First-principles data

atomic Mo adsorbed on Mo(110) precovered with 4.5 CN per nm² (1.12 nm² cell) was studied in optB88-vdW//rev-vdW-DF2 (remark: the same calculation in rev-vdW-DF2 missed its lab check on clean surfaces), where its formation energy (against Mo(s)) equals 0.43 eV and its change in adsorption energy from the clean surface (positive if weaker) equals -0.60 eV.

A Zn atom (bonded to 4 O at 1.88 to 2.22 Å) in InGaZnO4 (amorphous, quench rate = 3 K/ps) (pristine, quenched model 2) was studied in r²SCAN with semicore states (remark: such values missed their lab check; a learned potential made the glass), where its quadrupole coupling C_Q of ⁶⁷Zn equals 32.9 MHz.

substitutional hydrogen on an oxygen site, H_O, in amorphous indium tin zinc oxide (In:Sn:Zn = 3:1:2) (site-averaged, Fermi level at the conduction band minimum (n-type limit), ½O2 and ½H2 references) was studied in HSE06 (relaxed in HSE06) (remark: a learned potential made the glass; not checked against measurements), where its formation energy (charge +1) equals 2.63 eV.

Within PBEsol on HSE06 geometries, substitutional carbon on the oxygen site in monoclinic hafnium dioxide (P21/c) (charge +3, spin 1/2, on the O site with 3 Hf at a mean 2.08 Å, about C1 symmetry, nucleus: O with 4 Hf at 2.12 to 2.28 Å, 2.52 Å from the atom with the most spin) is found to have an isotropic ¹⁷O hyperfine coupling a of -11.2 MHz, an axial ¹⁷O hyperfine coupling b (A∥ = a + 2b) of -3.39 MHz, a quadrupole coupling eQVzz/h of ¹⁷O of -0.99 MHz and a net spin on the atom (in its Voronoi cell) of 0.027 electrons.

Within PBEsol on r²SCAN+rVV10 geometries, the rutile modification of TiO2 ((100) film clamped to the lattice of RhO2, space group Pnn2, the ideal rutile cell's axes) (remark: this method missed its lab check) is found to have an optical permittivity along a of 7.60, an optical permittivity along b of 7.42 and an optical permittivity along c of 8.07.

Within r²SCAN+rVV10, the reaction O-H* + AlEt3 → O-AlEt2* + C2H6 (AlEt3 = triethylaluminium) on SiOCH model surface of methylated a-SiO2 (2.8 Si-CH3/nm², 1.4 OH/nm²) (simulation cell cross-section 1.45 nm²) (remark: one patch of a glass that a learned potential made; the slab may have a lower form) is found to have a H-C distance at the transition state (a bond that the reaction forms) of 1.60 Å, a Al-O distance at the transition state (a bond that the reaction forms) of 1.94 Å, a O-H distance at the transition state (a bond that the reaction breaks) of 1.10 Å, a Al-C distance at the transition state (a bond that the reaction breaks) of 2.08 Å, a lower bound on the transition state's imaginary frequency of 761 cm-1 and a zero-point correction to the transition-state energy (relative to the separated reactants) of -0.03 eV.

Within PBEsol, a single Cu adatom at an A-type step on Cu(111) with W in every other edge site (remark: the same calculation in r2SCAN+rVV10 missed its lab check on metal adatoms; the added element's arrangement is assumed) is found to have an adsorption energy at the step's foot, from the free atom (negative if bound) of -4.124 eV.

Within r²SCAN+rVV10 on rev-vdW-DF2 geometries, an ordered monolayer of the silanetriol C11H26O4Si (O-H* + R-Si(OH)3 → O-Si(OH)2R* + H2O, R = 11-hydroxyundecyl) on OH/NH-terminated β-Si3N4(0001) (6.0 and 6.0 nm⁻², respectively) (surface density 2 molecules per nm², 1 in each cell) (remark: not checked against measurements; the silanes aren't cross-linked) is found to have a reaction energy per molecule (from the uncoated surface and the gas, negative if favourable) of -1.57 eV.

Fluorine interstitial at an intrinsic-type stacking fault with (111) fault plane in ruthenium metal (Fm-3m) was studied in RPBE on rescaled r²SCAN geometries (VASP) (remark: not checked against measurements), where its segregation energy (on the lowest site in the fault, negative if bound) equals 0.237 eV and its segregation energy (on the lowest site near the fault, negative if bound) equals -0.016 eV.

A Zn atom (bonded to 4 O; 2.25 Å from the defect) at interstitial H (charge -1; as a hydroxyl; nearest metals Zn at 2.3 Å, In at 2.5 Å, In at 2.6 Å, In at 2.8 Å and In at 2.8 Å) in amorphous In-Zn mixed oxide with a molar In-to-Zn ratio of 1:1 was studied in LAK on r²SCAN geometries (remark: such values missed their lab check; a learned potential made the glass; metals trap two of the electrons, and in HSE06 such forms are almost never as stable as charge +1; includes a lasting rearrangement of the glass), where its quadrupole coupling C_Q of ⁶⁷Zn equals -11.9 MHz.

the aqueous cleavage of the Si-Ge bond of SiH(GeH3)(SiH3)-GeH3 (a cluster model of SiGe) by F⁻ (3 further explicit waters, etchant at 1 mol/L, associative path) was studied in PBE0-D3(BJ)/SMD//B3LYP-D4 (remark: this method missed its lab check; ωB97M-V's barriers for Ge and SiGe are far above those from measured etch rates), where its Gibbs energy barrier at 25 °C (largest rise from the reactants or any minimum reached first) equals 104.7 kJ/mol and its log10 of the Eyring rate per bond in s⁻¹ (25 °C, 1 mol/L of etchant) equals -5.5.

The reaction SiH2CH3* → SiH* + CH4(g) (elimination from an adsorbed fragment; the group's CH3 leaves with one of its own H atoms) at two bonded surface atoms (Si-SiH2CH3 and Si-H) on otherwise H-covered Si(110) (1.25 nm² cell) was studied in HSE06-D3(BJ)//r²SCAN+rVV10 (remark: not checked against measurements), where its activation barrier (from the start of the path) equals 2.80 eV and its reverse barrier (from the adsorbed products) equals 1.06 eV.

an unsupported (100) nanosheet comprising 8 cationic layers of t-ZrO2 (P42/nmc) (indexed in a 3.6 × 3.6 × 5.2 Å basis, double-sided H2O adsorption, 1 per side per 37 Å² cell) was studied in r²SCAN+rVV10 (remark: not checked against measurements; it may have no barrier to the lower form; only metastable), where its energy relative to the bulk monoclinic (P21/c) phase and free H2O at 0 K equals 335.6 meV per cation and its energy above the lowest structure found for this film equals 12 meV per cation.

Within one-shot HSE06 on r²SCAN+rVV10 orbitals and geometries, an unsupported (111) nanosheet comprising 3 cationic layers of m-Hf0.5Zr0.5O2 (P21/c) (cations ordered in alternating Hf and Zr planes, 4 H2O per surface, in-plane cell area 49 Å²) (remark: not checked against measurements; sensitive to the arrangement of H) is found to have a change in ionisation energy from the bare film (from the bulk band edge, mean of both faces) of -0.96 eV.

cyclo[CH(SiH3)CHCHCHCH](ads) on NiSi(111), Ni/Si-terminated was studied in rev-vdW-DF2 (remark: this method missed its lab check), where its adsorption energy (negative if bound) equals -1.81 eV and its formation energy (against SiH4(g), CH4(g) and H2(g)) equals 4.19 eV.

Substitutional phosphorus on the aluminum site in α-aluminium oxide (net magnetization 0 μB (q = 0), 1 μB (q = -1)) was studied in HSE06 (remark: such values missed their lab check), where its relaxation energy (charge 0, from the geometry of charge -1) equals 2.56 eV, its Huang Rhys factor (charge 0, from the geometry of charge -1) equals 45, its effective phonon energy (charge 0, along the 0/-1 configuration coordinate) equals 52 meV, its effective phonon energy (charge -1, along the 0/-1 configuration coordinate) equals 46 meV and its emission width at 0 K (hole capture at charge -1) equals 0.65 eV.